When Al4 Se2 Si1 Sn1 (I-4, No. 82) is calculated with r²SCAN, the electron effective mass is 0.36 electron masses.

When Hg2 S1 Se3 Zn2 (C2, No. 5) is calculated with r²SCAN, the electron effective mass is 0.06 electron masses.